Simulation summary

formula, system, method, remark, height of the first electrode layer above the film's outermost cations [angstrom], out-of-plane buckling of the electrode's atomic layer adjacent to the film [angstrom], Q_Bader/A of the electrode's nearer half [e/nm²], ⟨q_Bader⟩ of the film's outermost O atoms [e], maximum protrusion of film oxygen beyond the film's outermost cations [angstrom]
FE Hf0.5Zr0.5O2(001) (Pca2_1) between (001)-oriented tungsten plates with no voltage across them, "8 cation planes thick, ordered alloy, bcc W strained to fit the film, abrupt single-domain model, polarization counted from cubic fluorite, at the interface that the polarization points toward", r2SCAN+rVV10, not checked against measurements; the electrode is strained by up to 5.2%, 2.38, 0.22, 0.49, -1.29, 0.69
a shorted capacitor of monoclinic (P21/c) HfO2 (001) between Si-ended CoSi2(001) electrodes, "8 cation planes thick, clamped to the polar phase's lattice, twofold axis a along the polar phase's long axis, fluorite-type CoSi2 strained to fit the film, abrupt single-domain model, at the narrower of its two interfaces", r2SCAN+rVV10, not checked against measurements; the electrode is strained by up to 5.6%, 2.61, 0.14, 2.60, -1.48, 0.99